Within r2SCAN, a neutral Si vacancy (next to 1 Mo, 5 Si, 2 Ta and 2 W) in TaW2MoSi8 (P2/m) (24-atom cell) is found to have a mean density of states in a window of roughly ±0.4 eV centred on E_F of 0.334 states/eV per atom.